Calculated properties

Formula  Symmetry  Case  Method  Result
Zr10CoSb5  I422  121Sb Mössbauer spectrum  DFT (r2SCAN)  mean isomer shift against InSb 2.28 mm/s
BaCoP  Cmce  -  DFT (r2SCAN)  log moment slope with log volume 1.49; hydrostatic bulk modulus 63.8 GPa